First-principles data

compound; symmetry; system; theory; remark; result
rhombohedral barium titanate; R3m, No. 160; Nᵢ; G0W0 from r2SCAN + r2SCAN relaxation energies; "a lower state may be missing; the host's gap is unsure; not converged with the cell's size; not checked against measurements"; "transition level above valence band (+3/+2) 1.15 eV; transition level above valence band (0/-1) 2.62 eV"
Si(OSiH₃)₃–OSiH₃ + H2O (aqueous Si–O cleavage assisted by NH₃, SiO₂ cluster model); -; 3 additional explicit water molecules, 1 M etchant, associative mechanism; B3LYP-D4/C-PCM; this method missed its lab check; Gibbs energy rise at 25 °C (between the two points that set ωB97M-V's barrier) 72.5 kJ/mol